First-principles data

formula	space group	system	observed	method	theoretical band gap [eV]
AlB2-type B$_{2}$Ta	P6/mmm, no. 191	no spin	B2Ta (P6/mmm): band gap = 0 eV (metallic, no gap)	GGA-PBE	0.00
C$_{2}$K$_{2}$MgO$_{6}$	R$\bar{3}$m, no. 166	-	-	HSE	6.24